DFT results

Compound, Case, Theory, Remark, Reactant adsorption energy (negative if bound) [eV], Reaction energy from separated reactants to separated products [eV], "ΔE_rxn from the separated reactants to the separated products, at the most favourable site found [eV]", "Reaction energy ΔE, separated reactants → adsorbed products (before desorption) [eV]", Desorption energy of the gas-phase product [eV]
α-cristobalite SiO2(101) with single silanols (one OH per surface Si) at 4.9 per nm², "reaction O-H* + CrCp2 → O-Cr(C5H5)* + CpH (first ligand exchange), surface cell area 1.63 nm²", rev-vdW-DF2//r2SCAN+rVV10, not checked against measurements, -0.61, 1.01, 0.44, -0.44, 1.45